Computed values

We ran r2SCAN on cleavage through a sheet of Ta on Al sites in the (111) plane of Al [Fm-3m] (3.63 Ta per nm² or 1 per 4 primitive cells of the plane, neutral cell, cut between atomic planes 2.30 Å apart) (remark: this method missed its lab check) and found that its relaxed ΔW_sep per Ta atom (bulk-to-surface E_seg, negative if embrittling) is 0.39 eV and its relative change in relaxed work of separation with respect to the pure crystal is 12.0 %.